Calculated properties

1. triclinic CuC$_{6}$O$_{4}$N$_{8}$H$_{4}$ in No. 2: r2SCAN+rVV10 Cu 3d electron count per atom (filled states) 9.2, DOS-weighted average of E − E$_{VBM}$ over occupied Cu 3d states -2.16 eV, C 2p electron count per atom (filled states) 2.3, DOS-weighted average of E − E$_{VBM}$ over occupied C 2p states -5.07 eV, O 2p electron count per atom (filled states) 4.4, DOS-weighted average of E − E$_{VBM}$ over occupied O 2p states -3.30 eV
2. orthorhombic Mg$_{2}$Pd$_{5}$Zn in No. 55: r²SCAN Pd 4d electron count per atom (filled states) 9.6, centroid of the occupied Pd 4d PDOS (E$_{F}$ = 0) -2.64 eV, Zn 3d electron count per atom (filled states) 10, centroid of the occupied Zn 3d PDOS (E$_{F}$ = 0) -6.96 eV